{"formula": "In-Ga-Zn oxide (amorphous, 10:1:1 metal atomic ratio)", "case": "O atom (bonded to 3 In and 1 Zn; 3.27 Å from the defect) at an O vacancy holding one H (charge +1; as H on metal; the missing O was bonded to 3 In; nearest metals In at 2.1 Å, In at 2.3 Å, In at 2.4 Å, In at 2.9 Å and Zn at 3.2 Å)", "xc": "LAK on r2SCAN geometries", "remark": "such values missed their lab check; a learned potential made the glass", "¹⁷O quadrupole coupling C_Q (eQV_zz/h) [MHz]": -2.80}
{"formula": "hydroxylated monoclinic HfO2(001), with 7.6 bridging OH per nm²", "case": "C atom (in C5H7O2; bonded to 3 H and C; one of 2 alike) of reacted acetylacetone (enol) (split into C5H7O2 (on Hf) and H (on O)), coverage 0.95 per nm²", "xc": "PBEsol ΔSCF on r2SCAN+rVV10 geometries", "remark": "its lab check passed, but had no case like this; other products may be lower", "C 1s core ionization energy (relative to the vacuum level of the surface with no adsorbate, calibrated using one experimental peak) [eV]": 289.82}
{"formula": "5-layer stack of WS2 in AbA CaC BcB CaC AbA stacking", "case": "site order: bottom to top, uppercase = anion", "xc": "r2SCAN+rVV10", "remark": "not checked against measurements", "VBM at Γ relative to the vacuum level above [eV]": -5.385, "layer-projected weight of the valence band maximum (VBM) on layer 1 from the bottom [%]": 8, "layer-projected weight of the valence band maximum (VBM) on layer 2 from the bottom [%]": 26, "layer-projected weight of the valence band maximum (VBM) on layer 3 from the bottom [%]": 31, "layer-projected weight of the valence band maximum (VBM) on layer 4 from the bottom [%]": 26, "layer-projected weight of the valence band maximum (VBM) on layer 5 from the bottom [%]": 8}
{"formula": "reactant complex (RC) for SiCl₃(CH₂CH₂CH₃) + HOSiH₂OSiH₂OH → SiCl₂(CH₂CH₂CH₃)(OSiH₂OSiH₂OH) + HCl in the gas phase", "case": "singlet; path: proton relay through the neighboring OH; second reactant: a molecular model of a pair of neighbouring silanols; surface modeled: silica", "xc": "ωB97M-V//ωB97X-D3(BJ)", "remark": "not checked against measurements", "enthalpy relative to the separated reactants at 298 K [kJ mol⁻¹]": -26.3}
{"formula": "(La,Ga):ZrO₂, tetragonal P42/nmc, 3.12% La plus 3.12% Ga cation-site substitution with compensating vacancies on 1.56% of O sites", "case": "no applied stress, one SQS realization with cell contents Zr₃₀LaGaO₆₃", "xc": "r2SCAN+rVV10", "remark": "this method missed its lab check", "energy referenced to the polar Pca21 structure [meV per formula unit]": -10.9}
{"formula": "wz-GaN with a cation-site La concentration of 33.3%", "case": "(0001) film, -1% epitaxial strain, one Ga₃₂La₁₆N₄₈ SQS supercell, single-domain state", "xc": "DFT-LDA", "remark": "not checked against measurements", "e33 [C/m²]": 0.68, "e31 [C/m²]": -1.15, "e15 [C/m²]": -0.77, "e31,f [C/m²]": -1.45}
{"formula": "water attack facilitated by H₃PO₄(aq) on the SiN_x model cluster Si(NH₂)₃-NHSi(NH₂)₃ with rupture of the Si–N bond", "case": "3 added explicit waters, c(etchant) = 1 mol/L, along the associative path", "xc": "ωB97M-V/SMD//B3LYP-D4", "remark": "this method missed its lab check", "complexation free energy at 25 °C (reactant complex minus separated reactants) [kJ mol⁻¹]": -32.4, "Gibbs free energy of the first transition state (Si-O bond formation) relative to the separated reactants at 25 °C [kJ mol⁻¹]": -4.0, "relative free energy ΔG of the adduct IM1 at 25 °C (separated reactants taken as zero) [kJ mol⁻¹]": -25.5, "second-intermediate free energy referenced to the free reactants (adduct, 25 °C) [kJ mol⁻¹]": -37.6, "Gibbs energy ΔG of transition state 3 (hydrogen transfer step) with respect to infinitely separated reactants at 25 °C [kJ mol⁻¹]": -22.7, "relative Gibbs energy of intermediate 3 (adduct, 25 °C, separated reactants = 0) [kJ mol⁻¹]": -57.0}
{"formula": "gas-phase dissociative electron attachment e⁻ + B(vinyl)Cl2 → B(vinyl)Cl⁻ + Cl", "xc": "r2SCAN-D4//ωB97X-D3(BJ)", "remark": "not checked against measurements; a ground state's spin is unsure", "thermodynamic threshold energy at 0 K [eV]": 4.56}
{"formula": "GaAs", "case": "H_As", "xc": "r2SCAN meta-GGA", "Bader charge of the H atom in charge state +2 [e]": -0.41, "Bader charge of the H atom in charge state 0 [e]": -0.40, "Bader charge of the H atom in charge state -2 [e]": -0.39}
{"formula": "Ni at the Σ9 symmetric tilt grain boundary with [11̄0] tilt axis and (221) habit plane in fcc Ag", "case": "replacing Ag at the most compressed boundary site, coverage of one solute atom per 0.76 nm²", "xc": "r2SCAN meta-GGA", "remark": "this method missed its lab check", "segregation energy ΔE_seg from a bulk Ag substitutional site (negative if bound) [eV]": -0.01}
{"formula": "reaction Cu(iPr-amd)* → Cu* + iPr-amd* on Al-terminated θ-CuAl2(001)", "case": "iPr-amd: N,N'-diisopropylacetamidinate", "xc": "harmonic transition-state theory on rev-vdW-DF2", "remark": "this method missed its lab check on barriers; the saddle has no imaginary mode on a rigid slab", "log10(k_1/s⁻¹), forward step, T = 200 °C": 5.9, "log10(k_1/s⁻¹), forward step, T = 300 °C": 7.0, "log10(k_1/s⁻¹), forward step, T = 400 °C": 7.8, "log10 of the reactive sticking probability at 300 °C": 0.0}
{"formula": "bixbyite In₂O₃", "case": "Zn_In–C_O pair, charge +3, C1 symmetry, local vibrational mode: the highest of 3, mainly a stretch of O-C", "xc": "HSE06 at r2SCAN's lattice", "remark": "its lab check passed, but had no case like this", "harmonic frequency [cm⁻¹]": 1408}
{"formula": "SiC", "sg": "F4̄3m, No. 216", "case": "P substituting for C at an intrinsic stacking fault (ISF) on (111), +1 charge state, referenced to the corresponding bulk site on the energetically favored side of the polar fault", "xc": "HSE06 on r2SCAN geometries (VASP)", "remark": "not checked against measurements; uncertain by about 0.01 eV from the potential step across the fault", "site energy at 0.3 Å from the fault center toward the anion face (hexagonal stacking) [eV]": 0.160, "E_site at d = 2.2 Å from the fault center (cation-face side, hexagonal layer) [eV]": 0.007, "site energy ΔE in a cubic stacking environment, 4.7 Å from the centre of the planar defect towards the cation-terminated face [eV]": -0.041}
{"formula": "L21 Zn₂AuCu", "case": "geometry optimized at the r²SCAN level", "xc": "PBEsol + Boltzmann transport with a constant mean free path", "remark": "the same calculation in r2SCAN missed its lab check; the lattice has imaginary phonons at 295 K in one or more functionals", "effective carrier density derived from the magnitude of the averaged Hall coefficient at 295 K [×10²² cm⁻³]": 12.8, "Hall mobility per nanometre of carrier mean free path (T = 295 K) [cm2/V·s]": 0.607}
{"formula": "elementary step CH₃NC(CH₃)NC* + O* → CH₂NC(CH₃)NC* + OH* on Ru(0001)", "xc": "r2SCAN+rVV10//rev-vdW-DF2", "remark": "not checked against measurements", "energy of reaction with all species adsorbed separately [eV]": 0.44}
{"formula": "wz-Al₀.₇₅Sc₀.₂₅N with a cation-site Gd concentration of 12.5%", "case": "no applied stress, one SQS realization with cell contents Al₃₀Sc₁₂Gd₆N₄₈", "xc": "r2SCAN+rVV10", "v_L along c at constant D [km s⁻¹]": 7.80}
{"formula": "La-doped HfO₂/SiO₂/Si(001)", "case": "O atom (bonded to 2 Si at 1.62 to 1.82 Å and 1 La at 2.48 Å; 0.4 Å into the amorphous SiO2 from the SiO2/HfO2 interface nearest the channel's lower face) in a stack", "xc": "r2SCAN ΔSCF on HSE06 geometries", "remark": "atoms' shifts narrowly missed their lab check; one small model of the interface", "O 1s BE shift (vs. mean line inside the a-SiO₂ on top of the channel) [eV]": -0.70}
{"formula": "reduced-density amorphous InGaZnO₄ (ρ = 4.75 g cm⁻³)", "case": "O atom (bonded to 2 Ga and 1 Zn at 1.83 to 1.99 Å), non-defective cell, melt-quench realization 3", "xc": "r2SCAN meta-GGA", "remark": "such values missed their lab check; a learned potential made the glass", "¹⁷O quadrupole coupling C_Q (eQV_zz/h) [MHz]": 5.29, "EFG asymmetry parameter η": 0.19}
{"formula": "peroxo species hosting self-trapped holes (charge state +2) in amorphous In-Ga-Zn-O (cation composition 2:1:1)", "case": "on atoms within a few Å of an O site at the VBM, initially bonded to Ga (1.94 Å), Zn (1.95 Å) and In (2.06 Å)", "xc": "r2SCAN meta-GGA", "remark": "a learned potential made the glass; not checked against measurements, and a related check on crystals missed; one site in one model", "(+2/0) level's depth below the conduction band minimum [eV]": 1.19, "(+2/0) level relative to the valence band maximum [eV]": 0.20}
{"formula": "anatase TiO2", "sg": "I41/amd", "case": "Al on Ti's site next to interstitial H, in its lowest form at each charge", "xc": "DD-r2SCAN", "remark": "not checked against measurements", "minimum principal component of the elastic dipole tensor for q = 0 (positive = expansive) [eV]": -3.1, "intermediate eigenvalue of the elastic dipole tensor in charge state 0 (positive for lattice expansion) [eV]": -2.2, "maximum eigenvalue of the elastic dipole tensor P_ij for q = 0 (positive = expansive) [eV]": -1.0}
{"formula": "clean Al(111) surface after uptake of 10.9 I atoms/nm²", "case": "periodic surface cell, 0.83 nm² in area", "xc": "r2SCAN+rVV10", "remark": "a rebuilt layer, which a real surface needn't reach", "average Bader charge on added I atoms coordinated to 1 Al [e]": -0.70, "mean I-Al bond length for added I bonded to 1 Al [Å]": 2.496}
{"formula": "unsupported (001) slab of rutile GeO₂ (space group P42/mnm) containing 10 cation layers", "case": "before adsorption", "xc": "r2SCAN+rVV10", "remark": "the same calculation in HSE06 missed its lab check; the k-mesh can miss a band edge", "ionisation energy I from bulk E_v (mean of top and bottom faces) [eV]": 7.12}
{"formula": "near-interface O interstitial in Si₄O₅N₂/Si(001)", "case": "1.0 Å into the Si from interface 2, bonded to 2 Si at charge 0", "xc": "HSE06 hybrid DFT", "remark": "one site in one model; shallow levels aren't counted", "stable defect charge state q from VBM to CBM of Si [e]": 0.00}
{"formula": "clean (110) surface of tungsten", "case": "HfCl4 adsorbed on a full inhibitor layer of p-toluidine (bound by toluidine → C7H8N* + ½ H2; 2.0 per nm²), less one molecule per cell,, 1.48 nm² of surface per supercell", "xc": "transition-state theory on r2SCAN+rVV10", "remark": "not checked against measurements; with estimated vibrations", "activation energy for molecular desorption from the Arrhenius equation at 250 °C [eV]": 3.57, "log10 of the prefactor of molecular desorption in s⁻¹ at 250 °C": 18.3, "log10 of the molecular desorption rate constant in s⁻¹ at 150 °C": -24.3, "log10 of the molecular desorption rate constant in s⁻¹ at 250 °C": -16.1, "log10 of the molecular desorption rate constant in s⁻¹ at 350 °C": -10.6}